r²SCAN run on rhombohedral Cd4ZnTe5 (R3m), neutral vacancy on the Zn sublattice (V_Zn) finished: total magnetic moment change ΔM upon vacancy formation = 0.00 Bohr magnetons
r²SCAN run on CdZnTe2 (I-42d), neutral Zn vacancy finished: total magnetic moment change ΔM upon vacancy formation = 0.00 Bohr magnetons